Computed values

| formula | symmetry | system | theory | remark | result |
|---|---|---|---|---|---|
| Zn3Mg3S4Se2 | Cm | fixed Mg3Cd3S4Se2 cell | DFT (PBEsol) | - | mean nearest-neighbour distance 2.471 Å; mean Zn-site bond distance (CN = 6) 2.717 Å |
| MoSTe | Cm | +4.5% uniaxial strain along [001], other dimensions held | PBE+D3(BJ) | - | mean nearest-neighbour distance 2.517 Å; shortest S–neighbor distance in the first coordination shell 2.415 Å; longest S–X distance (X = first-shell neighbor) 2.429 Å |
| Ga2TiScO6 | R3 | fixed ScAlGa2O6 cell | DFT (PBEsol) | - | mean nearest-neighbour distance 1.923 Å; mean Ti-site bond distance (CN = 6) 2.015 Å |
| Hf5CN4 | I4/m | fixed Ti5CN4 cell | DFT (PBE) | - | mean nearest-neighbour distance 2.128 Å; mean Hf-site bond distance (CN = 6) 2.132 Å |
| RbAlH4 | I-4m2 | - | DFT (PBEsol) | doubtful | mean nearest-neighbour distance 1.844 Å; cell length a 6.889 Å; mean Al-site bond distance (CN = 4) 1.642 Å |
| V2CuO6 | P-1 | biaxially strained by +1.5% in the (010) plane, cell otherwise fixed | DFT (PBEsol) | - | mean nearest-neighbour distance 1.740 Å; shortest V–neighbor distance in the first coordination shell 1.662 Å; longest V–X distance (X = first-shell neighbor) 1.986 Å |
| Pb2ZrHfO6 | R3m | +1.6% uniaxial strain along [0001], other dimensions held | r2SCAN meta-GGA | - | mean nearest-neighbour distance 2.114 Å |
| Co4Fe3Mn | Cm | biaxially strained by +2.4% in the (001) plane, cell otherwise fixed | DFT (PBEsol) | - | mean nearest-neighbour distance 2.421 Å; shortest Fe–neighbor distance in the first coordination shell 2.424 Å; longest Fe–X distance (X = first-shell neighbor) 2.500 Å |
| Ge6SiO8 | P63mc | on the lattice of Sn6SiO8 | DFT (PBE) | - | mean nearest-neighbour distance 1.859 Å; mean Ge-site bond distance (CN = 2) 1.943 Å |
| NbTa2HfC4 | I4/mmm | biaxially strained by +2.25% in the (110) plane, cell otherwise fixed | DFT (PBEsol) | - | mean nearest-neighbour distance 2.265 Å; shortest C–neighbor distance in the first coordination shell 2.265 Å; longest C–X distance (X = first-shell neighbor) 2.293 Å |
| RbAsTe2 | P4/mbm | fixed KAsTe2 cell | r2SCAN meta-GGA | - | mean nearest-neighbour distance 2.977 Å; mean Rb-site bond distance (CN = 14) 3.833 Å |
| TaSe2 | - | ultrathin sheet | DFT (PBEsol) | - | mean nearest-neighbour distance 2.585 Å; separation of the outermost nuclei along the surface normal 3.312 Å; cell length a 3.438 Å; mean Se-site bond distance (CN = 3) 2.585 Å |
| WAsBr | - | ultrathin sheet, ε_biax = +2% in plane | r2SCAN meta-GGA | - | mean nearest-neighbour distance 2.593 Å; separation of the outermost nuclei along the surface normal 3.470 Å; shortest W–neighbor distance in the first coordination shell 2.576 Å; longest W–X distance (X = first-shell neighbor) 2.627 Å |
| HfSrC3N6 | R3 | shear strain of +0.75% between the [0001] and [1-100] directions | DFT (PBEsol) | - | mean nearest-neighbour distance 1.435 Å; shortest N–neighbor distance in the first coordination shell 1.226 Å; longest N–X distance (X = first-shell neighbor) 1.232 Å |
| AlGaPAs | P3m1 | biaxially strained by +1% in the (0001) plane, cell otherwise fixed | DFT (PBEsol) | - | mean nearest-neighbour distance 2.408 Å; shortest Ga–neighbor distance in the first coordination shell 2.377 Å; longest Ga–X distance (X = first-shell neighbor) 2.462 Å |
| VTiO3 | R-3 | +1% (0001) biaxial strain | DFT (PBE) | not the ground state; doubtful: the cell may not be fully relaxed | mean nearest-neighbour distance 1.990 Å; shortest Ti–neighbor distance in the first coordination shell 1.978 Å; longest Ti–X distance (X = first-shell neighbor) 2.098 Å |